DFT results

Sc6SnSi2Te3 [C2/m] by DFT (PBEsol) (remark: doubtful: it relaxed to a cell whose proportions differ from the given one's by over 8%) → volume 23.0 Å³/atom
Pt4Pd [R-3m] by DFT (PBEsol) → volume 14.9 Å³/atom